Computed values

According to MACE-MPA-0 (machine-learned potential), Pb2TiSnO6 in P4/mmm (remark: without LO-TO splitting) has a highest zone-center phonon of 725 cm⁻¹.